Simulation summary

Formula, Symmetry, System, Theory, Remark, Result
Al5N3PAs, #44, "+1% (010) biaxial strain, out-of-plane dimension fixed", HSE, -, calculated minimum vertical band gap 0.882 eV
Ge2STe, #160, -1.5% (0001) biaxial strain, GGA-PBEsol, -, calculated minimum vertical band gap 0.367 eV
SnC, #194, -, GW (G₀W₀@r2SCAN), -, calculated minimum vertical band gap 0.434 eV
HfSi6C7, Imm2, -, GFN1-xTB (tight binding), -, calculated minimum vertical band gap 1.293 eV
KSbI4, #12, -, DD-RSH-CAM, -, calculated minimum vertical band gap 2.787 eV
HfZrO4, #115, -, GW (G₀W₀@PBE), -, calculated minimum vertical band gap 5.985 eV
NaSrHgBi, #216, -, HSE03, -, calculated minimum vertical band gap 0.516 eV; hole effective mass (harmonic mean over directions) 0.244 m_e
PbCu2SiTe4, #23, -, B1WC, doubtful, calculated minimum vertical band gap 0.879 eV; median energy of optical excitations 3.695 eV
CTe2, #60, -, HSE, -, calculated minimum vertical band gap 1.368 eV
Hf3S2Se2Te2, #156, -, HSE12, doubtful, calculated minimum vertical band gap 1.028 eV
Li4Sr4Bi3Sb, #107, [100] axis strained uniaxially by -0.75%, HSE, -, calculated minimum vertical band gap 1.192 eV; hole effective mass (harmonic mean over directions) 0.212 m_e; strain energy 0.310 meV per atom; uniaxial stress (tension positive) -0.463 GPa
Y2SiMoO8, I-4, -, HSE, -, calculated minimum vertical band gap 3.991 eV
SrCaZnP2, #36, -3% (001) biaxial strain, HSE, -, calculated minimum vertical band gap 1.828 eV; strain energy 16.43 meV per atom; avg. in-plane stress (+ = tension) -3.778 GPa
Au2CdSiS3Te, Cm, -, GGA-PBEsol, doubtful: it relaxed to a cell whose proportions differ from the given one's by over 8%, calculated minimum vertical band gap 0.388 eV
C28H22O2S4, P21/c, at 2 GPa, HSE06+D3(BJ), -, calculated minimum vertical band gap 1.902 eV; hole effective mass (harmonic mean over directions) 1.227 m_e
Cu2ZnSnS4, #31, -2.4% (010) biaxial strain, GGA-PBEsol, doubtful: the gap is so narrow that the bands may be crossed or inverted, calculated minimum vertical band gap 0.106 eV
MgBe3Ge4P8, #5, -, TASK, -, calculated minimum vertical band gap 1.870 eV
BaCaMg4Bi4, #67, -, HSE, -, calculated minimum vertical band gap 0.566 eV
HfSn2TiS8, #12, -, LAK, -, calculated minimum vertical band gap 0.806 eV
BaCaSnO4, Cmc21, -, HSE, -, calculated minimum vertical band gap 4.498 eV
Sb4N6Se, #58, -, r²SCAN, -, calculated minimum vertical band gap 0.582 eV
NaGaAsH, #186, -, LDA, -, calculated minimum vertical band gap 1.039 eV
TiSn3S7Se, #160, [0001] axis strained uniaxially by -2%, HSE, -, calculated minimum vertical band gap 1.301 eV; strain energy 2.599 meV per atom; uniaxial stress (tension positive) -1.705 GPa
AgAuCdSiS4, #82, -, evGW0@r2SCAN, -, calculated minimum vertical band gap 1.711 eV
LiCd2GaS4, I-4, -, HSE, -, calculated minimum vertical band gap 3.031 eV; hole effective mass (harmonic mean over directions) 0.530 m_e
CaAgTeF, #129, -, HSE, -, calculated minimum vertical band gap 2.162 eV
Cd5BeS3Se3, #156, -, HSE06@PBE, -, calculated minimum vertical band gap 1.588 eV
SnPb3O6, #146, -, r2SCAN+rVV10, -, calculated minimum vertical band gap 2.451 eV
InSiO3, P-31m, -1% uniaxial strain along [1-100], HSE, -, calculated minimum vertical band gap 3.561 eV; hole effective mass (harmonic mean over directions) 0.965 m_e; strain energy 0.926 meV per atom; uniaxial stress (tension positive) -2.068 GPa
C10H15N3O8, #1, under 4 GPa, LDA, -, calculated minimum vertical band gap 4.115 eV
Ca2Ta2O7, Fd-3m, -1% uniaxial strain along [110], HSE, -, calculated minimum vertical band gap 3.758 eV; strain energy 1.245 meV per atom; uniaxial stress (tension positive) -2.832 GPa
WOBr4, #79, -0.75% (001) biaxial strain, B3PW91, -, calculated minimum vertical band gap 2.111 eV